When C15H20N2O (Cc, no. 9) is calculated with r²SCAN+rVV10, the formation energy is -0.13 eV per atom.
We ran r²SCAN on KAuS2O8 (C2/c, no. 15) and found that its distance to the next valence band is 0.25 eV.